compound, case, method, remark, ¹⁷O quadrupole coupling C_Q (eQV_zz/h) [MHz], electric-field-gradient (EFG) asymmetry η
"InGaZnO4 (amorphous, low density, 5.53 g/cm³)", "O atom (bonded to 4 In; 3.51 Å from the defect) at interstitial H (charge -1; as a hydroxyl; nearest metals Ga at 2.3 Å, Zn at 2.4 Å, Zn at 2.7 Å, Ga at 2.8 Å and In at 2.9 Å)", r²SCAN, "such values missed their lab check; a learned potential made the glass; metals trap two of the electrons, and in HSE06 such forms are almost never as stable as charge +1", 2.02, 0.72